DFT results

r2SCAN+rVV10 with HSE06 band edges run on P4/nmm BiOF(001) on P42/nmc HfO2(001) finished: valence-band edge of the film above that of the substrate = -0.127 eV, conduction-band edge of the film above that of the substrate = -2.23 eV
r2SCAN+rVV10 run on SrMoO4(001) deposited on Si(100) finished: work of separation W_sep = 1.15 J/m², closest atomic contact across the interface = 1.65 angstrom, interface dipole potential step ΔV = -0.670 eV
r2SCAN+rVV10 run on P-6m2 MoP(10-10) on Pnma Ni2Si(100) finished: work of separation W_sep = 3.39 J/m², closest atomic contact across the interface = 2.19 angstrom, contact potential difference Φ(film) − Φ(substrate) = 0.845 eV
r²SCAN run on Ba2Zn3As2O2 in I4/mmm finished: B_0 = 70 GPa
r2SCAN+rVV10 run on SrF2(111) deposited on SrO(100) finished: work of separation W_sep = 0.653 J/m², closest atomic contact across the interface = 2.48 angstrom, interface dipole potential step ΔV = 0.581 eV
HSE06 with spin–orbit coupling run on Ge–Ga0.0625Al0.9375As heterointerface, (110) orientation, at the in-plane lattice constant of GaAs (remark: this method failed a lab check: barrier for electrons) finished: conduction-band edge of the second layer above that of the first layer = 0.0474 eV
r2SCAN+rVV10 run on Fm-3m Ag(111) on C2/c Lu2SiO5(11-1) (remark: this method failed a lab check: work of separation) finished: work of separation W_sep = 0.862 J/m²
r2SCAN+rVV10 run on Al(110) deposited on Fe3Al2Si3(001) finished: closest atomic contact across the interface = 2.34 angstrom, interface dipole potential step ΔV = -0.261 eV
r2SCAN+rVV10 run on I41md NbP(103) on Fm-3m Cu(111) finished: work of separation W_sep = 2.87 J/m², closest atomic contact across the interface = 2.21 angstrom, contact potential difference Φ(film) − Φ(substrate) = 0.0351 eV
r2SCAN with HSE06 band edges run on Ag on CdS(0001) (remark: this method failed a lab check: a barrier's change between two contacts on one III–V crystal; this method failed a lab check: a barrier's change between two nitrides or other such compounds on Si or Ge) finished: n-type Schottky barrier height = 0.239 eV, p-type Schottky barrier height = 1.92 eV [experimental value: Ag on CdS: Schottky barrier for electrons = 0.56 eV (300 K, vacuum cleaved, photoresponse)]
r2SCAN+rVV10 with HSE06 band edges run on Im-3m V(100) on I4/mmm Ba2SnO4(001) (remark: this method failed a lab check: a barrier's change between two metals on one substrate) finished: n-type Schottky barrier height = 0.0873 eV, p-type Schottky barrier height = 4.33 eV
r2SCAN+rVV10 run on PbSe(100) deposited on Ca2PI(10-14) finished: work of separation W_sep = 0.990 J/m², closest atomic contact across the interface = 2.80 angstrom, interface dipole potential step ΔV = 0.569 eV